Computed values

1. Co3 Nb1, (0001) slab, about 14 Å thick, with Ir for the outermost Co: vdW-DF2 work function 5.53 eV
2. Cr1 Ir1(1 0 0) surface (Cmmm), 8.6 Å film: r2SCAN+rVV10 (remark: doubtful: the run may have ended in a false, metastable or unconverged electronic or spin state) work function 4.40 eV
3. YRe4Si2 (P42/mnm), (001) surface, 4.1 Å film: HSE12s work function 4.46 eV
4. CuSn2 (Pnma), (100) surface, 5.3 Å film: PBEsol (remark: doubtful) work function 4.15 eV
5. Zr3TiMo2N6 (C2/m), (100) surface, 15.5 Å film: r2SCAN+D3(BJ) work function 4.04 eV
6. Nb4AgSnC2 (P-6m2), (11-20) surface, 7.9 Å film: LDA work function 4.07 eV
7. Ir4 Ni1(10-11) surface (R-3m), 9.3 Å film: HSE06 work function 5.21 eV
8. BSi2As (I-42d), (110) surface, 9.0 Å film: TASK work function 4.52 eV
9. Ga1 Mg1 Pd1, (10-10) slab, about 8 Å thick (on the ordered crystal's own axes), with Y for the outermost Ga: MS0 work function 3.49 eV
10. Pd8CuIn2 (C2/m), (100) surface, 20.0 Å film: r2SCAN work function 4.41 eV
11. Fe5 Si4 W1(1 1 0) surface (P4/mmm), 7.7 Å film: HSE06 work function 4.74 eV
12. Al1 Mo1 Ti2(1 1 0) surface (P4/mmm), 13.7 Å film: rev-vdW-DF2 work function 4.75 eV
13. Hf3ZnO (Cmcm), (110) surface, 9.6 Å film: vdW-DF3-opt1 work function 3.92 eV
14. Ga1 Pt2 Y1(11-20) surface (P6_3/mmc), 10.8 Å film: BLYP work function 3.35 eV
15. Sc4 Sr1 Zn5, (110) slab, about 7 Å thick (on the ordered crystal's own axes), with Na for the outermost Sr: HSE06 work function 3.77 eV
16. Cu1 Mg3 Y3 Zn2(10-10) surface (P-62m), 19.2 Å film: AM05 work function 2.37 eV
17. InBi (Pmmn), (010) surface, 16.9 Å film: PBEsol work function 4.03 eV
18. Au6 Cu5 In1(0 0 1) surface (P2/m), 19.9 Å film: r2SCAN work function 4.98 eV
19. Ge4 Hf2 Mo3(1 0 0) surface (P2_1/c), 12.8 Å film: r2SCAN+D3(BJ) work function 4.55 eV
20. HfPdCuIn (F-43m), (110) surface, 6.8 Å film: r2SCAN work function 4.32 eV
21. Ca1 In4 Ni1(1 1 0) surface (Cmcm), 8.5 Å film: HISS work function 3.73 eV
22. Ir3 W1(1 0 0) surface (Pmmn), 8.7 Å film: HSE06 work function 5.47 eV
23. Co1 Ni2 Pd1(11-20) surface (P-6m2), 3.8 Å film: vdW-DF-C09 work function 4.38 eV
24. TaZn3 (P63/mmc), (0001) surface, 15.5 Å film: PBEsol work function 4.29 eV
25. Co1 Ni2 Pt1(1 0 0) surface (I4/mmm), 7.2 Å film: PBEsol work function 5.10 eV
26. Co1 Ni2 Si4 V2(11-20) surface (P3m1), 3.8 Å film: r2SCAN work function 4.56 eV
27. Ga2 Mn1 Ni3(10-10) surface (P-3m1), 10.5 Å film: LDA work function 4.86 eV
28. Al4 Cr1(1 1 0) surface (I4/m), 9.1 Å film: PBEsol work function 4.05 eV
29. C1 N3 Nb2 Ti2(0 1 0) surface (C2/m), 7.6 Å film: PBEsol work function 3.45 eV
30. In1 La1 O1(1 0 0) surface (P4/nmm), 4.0 Å film: HSE06 (remark: doubtful) work function 2.74 eV
31. RuIrNi2Al4 (R-3m), (11-20) surface, 4.1 Å film: PBEsol work function 4.83 eV
32. arsenopyrite-type FeAsSe(0 1 0) surface, 8.7 Å film: r2SCAN+rVV10 work function 4.76 eV